First-principles data

- gaseous norbornadiene, name: bicyclo[2.2.1]hepta-2,5-diene: ωB97M-V//ωB97X-D3(BJ) energy of the relaxed cation relative to the cation at the neutral geometry -0.43 eV